{"compound": "LuIn₂", "space_group": "Cmmm, #65", "method": "r2SCAN+rVV10", "density [g/cm³]": 9.47, "energy above competing phases [meV/atom]": -14, "cohesive energy [eV/atom]": 3.79, "states at Fermi level [per eV per atom]": 0.39}
{"compound": "La₂SnO₂S₃", "space_group": "Pnma, #62", "method": "r2SCAN+rVV10", "shear modulus [GPa]": 40, "Young's modulus [GPa]": 101}
{"compound": "CrSe2", "space_group": "P-3m1", "method": "r2SCAN+rVV10", "resistivity times mean free path [10⁻¹⁶ Ω m²]": 16.1, "resistivity times mean free path, along the best axis [10⁻¹⁶ Ω m²]": 13.8, "resistivity times mean free path, along the worst axis [10⁻¹⁶ Ω m²]": 24.4, "spin polarisation of the current, negative for the minority spin [%]": 35}
{"compound": "Cd5TeSe4", "space_group": "P3m1", "system": "interstitial H", "method": "r2SCAN+rVV10, against HSE06's band edges", "defect's acceptor level, above the valence-band top [eV]": 0.84, "formation energy of interstitial H⁺ at the valence-band top [eV]": 1.27}
{"compound": "eta-Zr₄Cu₂O", "method": "r2SCAN+rVV10", "density [g/cm³]": 7.37, "energy above competing phases [meV/atom]": -26, "cohesive energy [eV/atom]": 6.01, "states at Fermi level [per eV per atom]": 0.57}
{"compound": "(10-12) SmCuPb surface", "space_group": "P6₃mc, #186", "method": "the study of adsorption in BEEF-vdW (on RPBE's structures)", "spread of the adsorption energy of OH over BEEF-vdW's ensemble [eV]": 0.30, "spread of the adsorption energy of Cl over BEEF-vdW's ensemble [eV]": 0.22, "spread of the adsorption energy of Cl less that of OH over BEEF-vdW's ensemble [eV]": 0.14}
{"compound": "O3-NaRhO₂", "method": "r²SCAN", "formation energy [eV/atom]": -1.37}
{"compound": "Pb₃₁VSe₃₂", "space_group": "Pm-3m, #221", "method": "LDA", "volume [Å³/atom]": 27.2}
{"compound": "Cs₃La₃HgCd₂Se₉", "space_group": "Cmcm, #63", "method": "r2SCAN+rVV10", "magnetic moment [μB/atom]": 0.00}
{"compound": "LaMg₄Ir", "space_group": "P-62m, #189", "method": "r²SCAN", "magnetic moment [μB/atom]": 0.00}
{"compound": "Cu₂CdSiSe₂S₂", "space_group": "C2, #5", "method": "r2SCAN+rVV10", "formation energy [eV/atom]": -0.55}
{"compound": "TiMoB2", "space_group": "Amm2", "system": "(001) surface, sites: 1", "method": "RPA, on RPBE's structures", "adsorption energy of H in the RPA [eV]": -0.59, "adsorption energy of CO in the RPA [eV]": -3.36, "adsorption energy of H less that of CO in the RPA [eV]": 2.77}